{"formula": "AlN", "case": "Mo substituting for Al, charge +2, spin 1/2, about Cs symmetry, nucleus: Al with 4 N at 1.85 to 1.95 Å, 3.17 Å from the atom with the most spin, mean of 2 alike", "xc": "r2SCAN on HSE06 geometries", "²⁷Al nuclear quadrupole coupling constant (NQCC) [MHz]": 8.03, "N↑ − N↓ in the atom's Voronoi cell [electrons]": 0.007}